First-principles data

Lu2Ge2O7 (lutetium pyrogermanate) in C2/m; r2SCAN meta-GGA; CBM effective mass 0.41 m_e
Sn2TeSe6, neutral Te on the Sn site in a sheet, 27-atom supercell; HSE06 hybrid DFT; electron affinity 4.82 eV
TiPt2Al4 in R-3m, (11-20) surface, 10.7 Å film; r2SCAN meta-GGA (remark: doubtful); surface energy per unit area 1.64 J/m2
Sr2RuGa3 intermetallic in P63/mmc; optPBE-vdW; DOS within ~0.4 eV of EF 0.599 states/eV per atom